First-principles data

| crystal | case | theory | remark | Zn 2p XPS binding energy shift vs. the mean over Zn atoms in the defect-free film [eV] |
|---|---|---|---|---|
| amorphous form of InGaZnO4 | Zn atom (with a share of the trapped electrons; neighbours O at 2.01, 2.02, 2.20 and 2.35 Å; nearest metal Zn at 2.38 Å; 4.31 Å from the defect) at interstitial H (charge -1; as a hydroxyl; nearest metals Zn at 2.5 Å, Ga at 2.7 Å, Zn at 2.7 Å, In at 2.8 Å and Zn at 2.8 Å) | r2SCAN ΔSCF | not checked against measurements; a learned potential made the glass; metals trap two of the electrons, and in HSE06 such forms are almost never as stable as charge +1; includes a lasting rearrangement of the glass; without the cell's charged background, about 0.2 eV higher per unit of positive charge | 0.04 |